First-principles data

1. strontium oxide [P6<sub>3</sub>/mmc, #194], (10-11)-oriented surface, 6.0-Å-thick slab: HSE06 hybrid DFT ionization potential 5.28 eV
2. Ga<sub>2</sub>BP<sub>3</sub> [Cm, #8], (010)-oriented surface, 10.9-Å-thick slab: HISS ionization potential 5.94 eV
3. PbBi2S4 [R-3m], sheet, 1 layer: BEEF-vdW ionization potential 6.77 eV
4. LaLi<sub>3</sub>As<sub>2</sub> [P-3m1, #164], (10-10)-oriented surface, 11.2-Å-thick slab: r2SCAN+D3(BJ) ionization potential 4.02 eV
5. RbGeSbBr<sub>6</sub> [P312, #149], (11-20)-oriented surface, 3.6-Å-thick slab: DFT (PBEsol) ionization potential 6.08 eV
6. Be<sub>2</sub>SrN<sub>2</sub> [I4/mcm, #140], (100)-oriented surface, 8.4-Å-thick slab: DFT (PBEsol) ionization potential 4.64 eV
7. LaSeO<sub>3</sub>F [P-1, #2], (010)-oriented surface, 13.4-Å-thick slab: DFT (PBEsol) ionization potential 5.51 eV
8. NaAsS<sub>2</sub> [C2/c, #15], (001)-oriented surface, 11.0-Å-thick slab: r2SCAN meta-GGA ionization potential 5.26 eV
9. Cd<sub>4</sub>NaP<sub>3</sub> [R-3m, #166], (11-20)-oriented surface, 8.6-Å-thick slab: r2SCAN meta-GGA ionization potential 4.76 eV
10. CdMg<sub>2</sub>S<sub>2</sub>Se [Cmc2<sub>1</sub>, #36], (010)-oriented surface, 3.6-Å-thick slab: HSE06 hybrid DFT ionization potential 6.78 eV
11. SrTe<sub>2</sub> [I4/mcm, #140], (100)-oriented surface, 13.8-Å-thick slab: r2SCAN meta-GGA ionization potential 4.84 eV
12. BiCuSrS<sub>3</sub> [P2<sub>1</sub>/m, #11], (010)-oriented surface, 7.9-Å-thick slab: HSE06 hybrid DFT ionization potential 5.02 eV
13. Ag2GeSiS4 [Pmn21], (110) surface, 10.3 Å film: HSE06 hybrid DFT ionization potential 6.16 eV
14. ordered AlP<sub>0.6</sub>As<sub>0.4</sub> [Cm, #8], (010)-oriented surface, 5.9-Å-thick slab: r2SCAN meta-GGA ionization potential 5.69 eV
15. YAsS [Pnma], (010) surface, 3.8 Å film: DFT (PBEsol) ionization potential 5.16 eV
16. ordered In<sub>0.2</sub>Al<sub>0.8</sub>P [I-4, #82], (100)-oriented surface, 8.8-Å-thick slab: rMS-RPBEl ionization potential 5.58 eV
17. AlNbO4 [P21212], (010) surface, 9.9 Å film: TASK ionization potential 6.72 eV
18. CdSe, (10-10) film, about 11 Å thick: DFT-LDA ionization potential 5.80 eV
19. AlB<sub>3</sub>N<sub>2</sub>P<sub>2</sub> [Cm, #8], 2D sheet, 1L nanosheet: HSE06+D3 (remark: doubtful) ionization potential 5.98 eV
20. Re2SSe2Te [P-1], sheet, 1 layer: rev-vdW-DF2 ionization potential 5.11 eV
21. CrCu<sub>2</sub>Se<sub>4</sub>, substitutional gallium impurity at the copper site (GaCu) in a sheet, substituted fraction x = 1/8: HISS (remark: doubtful) ionization potential 6.05 eV
22. BeZn3SeTe3 [Cm], (010) surface, 6.2 Å film: vdW-DF3-opt1 ionization potential 5.65 eV
23. barium chromate [Cmcm, #63], (001)-oriented surface, 15.9-Å-thick slab: TASK ionization potential 7.15 eV
24. MgMn2O8 [P-3m1], sheet, 2 layers: rVV10 ionization potential 8.48 eV
25. ZrBrCl [R3m, #160], 2D sheet, 1L nanosheet: DFT-LDA (remark: doubtful) ionization potential 4.26 eV
26. Sn2HfSiO6 [R3], sheet, 2 layers: r2SCAN meta-GGA (remark: doubtful) ionization potential 5.07 eV
27. Al<sub>2</sub>ScLaO<sub>6</sub> [Imm2, #44], (100)-oriented surface, 7.9-Å-thick slab: DFT (PBEsol) (remark: doubtful: the cell's symmetry or starting geometry may have kept it from a lower structure) ionization potential 6.30 eV
28. Tl<sub>2</sub>SeI<sub>4</sub> [I4/mmm, #139], (101)-oriented surface, 11.7-Å-thick slab: DFT (PBEsol) ionization potential 5.19 eV
29. Bi<sub>4</sub>Sc<sub>2</sub>Ba<sub>3</sub> [C2/m, #12], (010)-oriented surface, 4.9-Å-thick slab: HISS ionization potential 3.95 eV
30. AsP [P2/m, #10], 2D sheet, 1L nanosheet: PBEsol+D3(BJ) ionization potential 5.80 eV
31. AuBa<sub>2</sub>O<sub>2</sub>I [R-3m, #166], (11-20)-oriented surface, 4.3-Å-thick slab: HSE06 hybrid DFT ionization potential 4.43 eV
32. ZnMg<sub>2</sub>Te<sub>3</sub> [Cc, #9], (010)-oriented surface, 20.1-Å-thick slab: TPSS ionization potential 5.70 eV